Task: estimate the PET-MAD-S 1.6 (machine-learned potential) result for the (11-20) surface of Zr2Zn2GaAl [P-6m2] (4.3 Å film).
Answer: γ_surf 1.59 J m⁻²